Within DFT-LDA, a (11-20)-oriented surface of hexagonal Ba$_{2}$TlPCl$_{2}$ (P-6m2) (8.9 Å film) (remark: doubtful: it includes the strain energy of another functional's geometry) is found to have a surface energy of 0.41 J/m2.
Within PET-MAD-S 1.6 (machine-learned potential), a (001)-oriented surface of cubic BaAgSi (P2$_{1}$3) (10.2 Å film) is found to have a surface energy of 0.85 J/m2.
The (101) surface of Pt2Ni3 (I4/mmm) (5.3 Å film) was studied in CHGNet 0.3.0 (machine-learned potential), where its surface energy equals 1.66 J/m2.
Within r²SCAN+SOC, a (001)-oriented surface of tetragonal Na$_{5}$BrI$_{4}$ (I4/mmm) (15.8 Å film) (remark: doubtful: it includes the strain energy of another functional's geometry) is found to have a surface energy of 0.13 J/m2.
Within HSE06 hybrid DFT, the (100) surface of Hf4AlP (I422) (6.5 Å film) (remark: doubtful: it includes the strain energy of another functional's geometry) is found to have a surface energy of 2.51 J/m2.
A (100)-oriented surface of tetragonal ZrAuGe$_{2}$ (P4/nmm) (13.6 Å film) was studied in PET-OMAD-S (machine-learned potential), where its surface energy equals 1.45 J/m2.
A (001)-oriented surface of orthorhombic Ti$_{4}$NiAl$_{7}$ (Immm) (18.0 Å film) was studied in r2SCAN meta-GGA, where its surface energy equals 1.81 J/m2.
Within r²SCAN+D4+SOC, a (110)-oriented surface of fluorite-type RaF$_{2}$ (9.0 Å film) is found to have a surface energy of 0.50 J/m2.
The (11-20) surface of Co3Al4 (R3m) (4.1 Å film) was studied in SevenNet-l3i5 (machine-learned potential), where its surface energy equals 1.69 J/m2.
A (100)-oriented surface of orthorhombic MnFe$_{3}$Co (Imm2) (3.6 Å film) was studied in MEAM (force field), where its surface energy equals 2.18 J/m2.
Within DFT (PBEsol), the (100) surface of SrMgPtGa2 (Imm2) (6.5 Å film) is found to have a surface energy of 1.01 J/m2.
A (10-10)-oriented surface of hexagonal Sc$_{6}$RuP$_{2}$ (P-62m) (18.5 Å film) was studied in DFT (PBEsol), where its surface energy equals 1.06 J/m2.